## pristine Si(001)(2×1), gain peak (mostly the Si-H stretch of SiH2 bonded to Cl and Ge; the higher in wavenumber of 2 such) in the infrared difference spectrum (after less before, reacting groups only, field normal to the surface, 20 cm-1 line width) of the step SiH3Cl(g) → SiH2Cl* + H* (at the two atoms of one dimer (bare Si and bare Ge)), 2.4 nm² cell
r²SCAN+rVV10 results
remark: not checked against measurements; the product may have lower forms
infrared intensity gained (per cell, as that of one line of the same height): 24 km/mol

## hydroxylated α-Al2O3(0001), with 15.3 bridging OH per nm², gain peak (mostly the antisymmetric C-H stretch of CH3 bonded to C) in the infrared difference spectrum (after less before, reacting groups only, field normal to the surface, 20 cm-1 line width) of the step Ru(dmbd)(CO)3 → Ru(dmbd)(CO)2* + CO (dmbd = 2,3-dimethylbutadiene), 1.4 nm² cell
r²SCAN+rVV10 results
remark: not checked against measurements; the product may have lower forms
infrared intensity gained (per cell, as that of one line of the same height): 6.6 km/mol

## (101) surface of α-cristobalite SiO2 with 4.9 Q³ silanols/nm², gain peak (mostly the O-H stretch of hydrogen-bonded OH bonded to Si) in the infrared difference spectrum (after less before, reacting groups only, field normal to the surface, 20 cm-1 line width) of the step O-MoOCl3* + H2O → O-MoOCl2(OH)* + HCl (earlier: MoOCl4 binds at O-H and loses Cl as HCl), 1.6 nm² cell
r²SCAN+rVV10 results
remark: not checked against measurements; the product may have lower forms
infrared intensity gained (per cell, as that of one line of the same height): 260 km/mol